## BiSb$_{3}$SeTe$_{5}$ in R3m, +1.5% uniaxial strain along [001]
PBE+D3(BJ) results
lattice constant c: 60.05 Å
density: 6.859 g/cm³
mean distance to the nearest neighbour: 3.008 Å
shortest distance from Bi to its first shell of neighbours: 3.042 Å
longest distance from Bi to its first shell of neighbours: 3.251 Å

## Ga$_{2}$NP in R3m, on the lattice of Al2NP
DFT (PBEsol) results
density of states within about 0.2 eV of the Fermi level: 0.083 states/eV per atom